DFT results

Crystal  Space group  Theory  Computed bandgap energy [eV]  expt.
SrPbPI  R3m  HSE03  1.9  -
ordered Hg0.5Cd0.5Se0.5Te0.5  R3m  PBE+D3  0.0  -
Ga2Te2S  Cc  HSE06@PBE  1.5  -
scrutinyite (PbO2)  -  r2SCAN meta-GGA  0.0  PbO2 (β, P42/mnm): optical gap 1.7 eV